| Compound | Case | Theory | Remark | E − E_polar [meV per 8-atom cell] |
|---|---|---|---|---|
| NbOI2-type TaOClBr monolayer, Cl above / Br below | high-symmetry nonpolar form, relaxed lattice | r²SCAN | not checked against measurements; it has no polar well | 0.02 |
| one-monolayer-thick NbOI2 nanosheet adopting the NbOI2 structure type | at +4% strain along the metal-oxygen chain axis with the other axis held, in a form with no polar shift, on the polar form's lattice | r2SCAN+rVV10 | not checked against measurements | 350.05 |